Calculated properties

bare Rh(111), surface Rh atom (bonded to 9 Rh, and to C and Mo of the adsorbate; 0.2 Å above the adsorbate-free surface's top heavy atom; one of 4 alike) beside reacted Mo(CO)6 (split into C4MoO4 (on Rh) and 2 × CO (on Rh)), coverage 1.01 per nm² / r2SCAN ΔSCF on r2SCAN+rVV10 geometries (remark: its lab check passed, but had no case like this; other products may be lower) / Rh 3d5/2 BE (vs. EF, one-point calibration to experiment): 306.90 eV / ΔBE(Rh 3d5/2) vs. the substrate peak: -0.32 eV / initial-state contribution to the Rh 3d5/2 core-level shift relative to the substrate peak: -0.44 eV / core-hole screening contribution to the Rh 3d5/2 BE shift relative to the substrate signal: 0.12 eV